Computed values

When AgAu3In4O8 in R-3m is calculated with DFT-r2SCAN, the directionally averaged hole effective mass (harmonic mean) is 0.518 m0 and the enthalpy of mixing ΔH_mix from the R-3m end members AgInO2 and AuInO2 is -11.26 meV per atom.